Computed values

crystal  case  theory  remark  ¹¹⁵In quadrupolar coupling constant C_Q [MHz]  EFG asymmetry parameter η
low-density non-crystalline InGaZnO₄ (mass density 5.24 g/cm³)  In atom (bonded to 5 O at 2.06 to 2.29 Å), defect-free quenched configuration #3  r²SCAN  such values missed their lab check, which had only other elements; a learned potential made the glass  -278  0.89